Computed values

K3Au3Sb2 [R-3m], carriers: electrons
functional: PBEsol, with the gap widened to HSE06's
ion-clamped dielectric constant (E_g increased to the HSE06 value): 10.3
static dielectric constant with the band gap corrected to the HSE06 value: 18.2

NaLi2H3 [Immm, #71], carriers: holes
functional: PBEsol, with the gap widened to HSE06's
ion-clamped dielectric constant (E_g increased to the HSE06 value): 3.3
static dielectric constant with the band gap corrected to the HSE06 value: 11.5

Sr2MgO2Cl2 [I4/mmm, #139], carriers: both
functional: PBEsol, with the gap widened to HSE06's
ion-clamped dielectric constant (E_g increased to the HSE06 value): 3.2
static dielectric constant with the band gap corrected to the HSE06 value: 10.4

RbKZnPb [P21/m, #11], carriers: electrons
functional: PBEsol, with the gap widened to HSE06's
ion-clamped dielectric constant (E_g increased to the HSE06 value): 11.2
static dielectric constant with the band gap corrected to the HSE06 value: 16.5

PbAu2Cl8 [I422, #97]
functional: PBEsol, with the gap widened to HSE06's
ion-clamped dielectric constant (E_g increased to the HSE06 value): 4.4
static dielectric constant with the band gap corrected to the HSE06 value: 9.4

wurtzite ZnO [P63mc], carriers: electrons
functional: PBEsol, with the gap widened to HSE06's
ion-clamped dielectric constant (E_g increased to the HSE06 value): 4.1
static dielectric constant with the band gap corrected to the HSE06 value: 9.3

K2MgH4 [I4/mmm], carriers: holes
functional: PBEsol, with the gap widened to HSE06's
ion-clamped dielectric constant (E_g increased to the HSE06 value): 3.0
static dielectric constant with the band gap corrected to the HSE06 value: 7.7

2H-PbI2 [P-3m1, #164], carriers: electrons
functional: PBEsol, with the gap widened to HSE06's
ion-clamped dielectric constant (E_g increased to the HSE06 value): 5.7
static dielectric constant with the band gap corrected to the HSE06 value: 18.1

KNbSe2 [P63/mmc, #194]
functional: PBEsol, with the gap widened to HSE06's
ion-clamped dielectric constant (E_g increased to the HSE06 value): 10.1
static dielectric constant with the band gap corrected to the HSE06 value: 11.7

NaLi2Sb [Fm-3m], carriers: electrons
functional: PBEsol, with the gap widened to HSE06's
ion-clamped dielectric constant (E_g increased to the HSE06 value): 8.1
static dielectric constant with the band gap corrected to the HSE06 value: 15.8

K5LiO2S [P4/mmm]
functional: PBEsol, with the gap widened to HSE06's
ion-clamped dielectric constant (E_g increased to the HSE06 value): 2.7
static dielectric constant with the band gap corrected to the HSE06 value: 8.2

K2LiP [Cmcm, #63]
functional: PBEsol, with the gap widened to HSE06's
ion-clamped dielectric constant (E_g increased to the HSE06 value): 5.2
static dielectric constant with the band gap corrected to the HSE06 value: 12.2

c-BP, carriers: holes
functional: PBEsol, with the gap widened to HSE06's
ion-clamped dielectric constant (E_g increased to the HSE06 value): 8.3
static dielectric constant with the band gap corrected to the HSE06 value: 8.4

zinc blende BeO, carriers: holes
functional: PBEsol, with the gap widened to HSE06's
ion-clamped dielectric constant (E_g increased to the HSE06 value): 2.9
static dielectric constant with the band gap corrected to the HSE06 value: 6.9